Calculated properties

Ca2LaGaCu2Se6 [Pm] | HSE06 | mean distance from the Ga site to its 6 nearest neighbours: 2.685 Å
TaMo4S6Se4 [P3m1] | LAK | density of states within about 0.4 eV of the Fermi level: 0.463 states/eV per atom
HfTiFe3Sb2 [Cm], Cm order | MACE-MPA-0 (machine-learned potential) | formation energy: -0.33 eV per atom
Rb4SiO4 [P-1] | r2SCAN | longest distance from Rb to its first shell of neighbours: 3.004 Å
In5PSb4 [Cmmm] | PBEsol | density of states within about 0.2 eV of the Fermi level: 0.476 states/eV per atom
CaIn2Bi [P4/mmm] | PET-MAD-S 1.6 (machine-learned potential) | elastic constant C44: 12.02 GPa | Poisson's ratio (Hill average): 0.325 | longitudinal speed of sound in a polycrystal: 2.860 km/s | transverse speed of sound in a polycrystal: 1.457 km/s | elastic Debye temperature: 160.0 K
Ca5MgTe5S [Cm] | r2SCANh | calculated smallest direct gap: 3.061 eV
Co4Pt3Mn2 [C2/m], -3.6% biaxial strain in the (001) plane | PBEsol | lattice constant a: 10.65 Å | lattice constant b: 3.516 Å | lattice constant c: 6.055 Å | density: 14.26 g/cm³ | mean distance to the nearest neighbour: 2.435 Å | shortest distance from Pt to its first shell of neighbours: 2.521 Å
LaIrGa2 [Cmcm] | PET-MAD-S 1.6 (machine-learned potential) (remark: without LO-TO splitting) | highest zone-center phonon frequency: 200 cm⁻¹
Ru4Si3Ge [R3] | HSE06 | volume: 13.2 Å³ per atom
IrCo4Ag3 [P3m1] | PBEsol+DMFT | largest lasting moment of a d shell in the paramagnet: 0.973 μB | largest instantaneous moment of a d shell: 1.667 μB | mass enhancement of the quasiparticles: 2.404
SrYMg4Pd2 [Amm2] | MACE-MPA-0 (machine-learned potential) | bulk modulus: 49 GPa
Pd2Ge [P63/mmc], on the lattice of Pd2Sn | r2SCAN | density of states within about 0.2 eV of the Fermi level: 0.576 states/eV per atom
Ta3Co5 [Cmmm], at 16 GPa | HSE06 | density of states within about 0.2 eV of the Fermi level: 0.330 states/eV per atom
LaFeSnN [P4/nmm], spins ferromagnetic | PBEsol | volume: 17.8 Å³ per atom
tellurium hexafluoride (TeF6) [Im-3m], at 6 GPa | rev-vdW-DF2 | calculated band gap: 4.26 eV
CsBaH3 [Pm-3m] | r2SCAN | volume: 27.9 Å³ per atom
InAlNSb [Pmc21] | PBEsol | volume: 20.1 Å³ per atom
LaFeGa3 [I4mm] | PBEsol | formation energy: -0.39 eV per atom
Ru3NiCo3 [R3m] | PET-OMat-S (machine-learned potential) | formation energy: 0.18 eV per atom
FeAs3O7 [C2221] | AM05 (remark: not the ground state) | net magnetic moment: 0.18 μB per atom
InGaPSb [R3m], +1.5% uniaxial strain along [11-20] | PBEsol | volume: 27.2 Å³ per atom
CsCr5Se8 [C2/m], at 0.5 GPa | OFR2 | largest spin moment on one atom: 3.074 μB
GeSi2 [P-3m1], -2.4% biaxial strain in the (0001) plane | r2SCAN | volume: 20.1 Å³ per atom
Li2FeGeSe4 [Pmn21] | PET-OMat-S (machine-learned potential) | lowest optical phonon at the zone centre (negative if imaginary): 50.34 cm⁻¹
NbWMn2 [Pm-3m] | PBEsol | density of states within about 0.4 eV of the Fermi level: 1.271 states/eV per atom | shear modulus (Hill average): 90.87 GPa | Young's modulus (Hill average): 245.6 GPa | highest zone-centre vibration of the computed cell: 270.5 cm⁻¹ | energy relative to the Fm-3m order: 4.869 meV/atom | Poisson's ratio (Hill average): 0.351
Ba2Al2O5 [P4/mmm] | TM | hole mass (harmonic mean over directions): 1.033 m_e
Ni3Pb4 [C2/m] | MACE-MPA-0 (machine-learned potential) (remark: without LO-TO splitting) | highest zone-center phonon frequency: 168 cm⁻¹
Al2TaC2 [C2/m], C2/m order | PBEsol | longitudinal speed of sound in a polycrystal: 6.365 km/s | transverse speed of sound in a polycrystal: 3.366 km/s | elastic Debye temperature: 494.4 K
Nb2VN3 [R32], +0.8% uniaxial strain along [1-100] | MS2 | density of states within about 0.2 eV of the Fermi level: 0.106 states/eV per atom
Mg3Ru2In2 [R-3m] | r2SCAN | volume: 18.0 Å³ per atom
TaCo7 [Fm-3m] | PBEsol | volume: 11.2 Å³ per atom